We ran r²SCAN on Pd7Cu5 [No. 12] and found that its density of states within about 0.4 eV of the Fermi level is 0.983 states/eV per atom.
We ran rVV10 on a P atom occupying a Se lattice site (P(Se)) (site 5 of 7) in V2Sn2SSe7 [No. 8] (doped with 14.3% phosphorus) and found that its density of states within about 0.4 eV of the Fermi level is 0.654 states/eV per atom, its spin polarisation near the Fermi level is 13.40 %, its net spin moment of the cell is 0.775 μB and its largest spin moment on one atom is 0.969 μB.
We ran HSE06 on Ga substituting for B in PtB [R-3m] (1 in 14) and found that its density of states within about 0.4 eV of the Fermi level is 0.175 states/eV per atom.
When the neutral Si vacancy (VSi) (5-fold site) in BaPtSi3 [No. 107] (25-atom host supercell) is calculated with PBEsol, the density of states within about 0.4 eV of the Fermi level is 0.334 states/eV per atom.
We ran LDA on a Pb atom occupying a Ga lattice site (PbGa) (11-fold site) in Ti2RhGa3 [No. 194] (1 of 18 replaced) and found that its density of states within about 0.4 eV of the Fermi level is 0.617 states/eV per atom.
We ran HSE06 on the neutral Ga vacancy (VGa) (next to 1 Ga, 1 Ir and 7 Sc) in Sc3IrGa3 [No. 12] (42-atom host supercell) and found that its density of states within about 0.4 eV of the Fermi level is 0.462 states/eV per atom.
When Hf3CoPt2Ge3 [No. 38] is calculated with r²SCAN, the density of states within about 0.4 eV of the Fermi level is 0.527 states/eV per atom and the energy of mixing from HfPtGe and HfCoGe in the P-62m structure is 6.558 meV/atom.
When neutral Mn on the Ga site (MnGa) (6-fold site) in MnFe6Ga6 [No. 71] (26-atom host supercell) is calculated with LDA, the density of states within about 0.4 eV of the Fermi level is 0.579 states/eV per atom, the spin polarisation near the Fermi level is -20.98 %, the net spin moment of the cell is 33.3 μB and the largest spin moment on one atom is 3.714 μB.
When a W atom occupying a Zr lattice site (WZr) in ZrTiPd [No. 129] (1 of 8 replaced) is calculated with PBEsol, the density of states within about 0.4 eV of the Fermi level is 0.860 states/eV per atom.
When the neutral Au vacancy (VAu) (10-fold site) in Au5AgSb [No. 123] (28-atom host supercell) is calculated with PBEsol, the density of states within about 0.4 eV of the Fermi level is 0.364 states/eV per atom.
When Ta3NbV6Si6 [No. 38] is calculated with LDA, the density of states within about 0.4 eV of the Fermi level is 0.691 states/eV per atom.
When a Ga atom occupying an Al lattice site (Ga(Al)) in V7Al [No. 166] (1 of 4 replaced) is calculated with HSE06, the density of states within about 0.4 eV of the Fermi level is 0.828 states/eV per atom.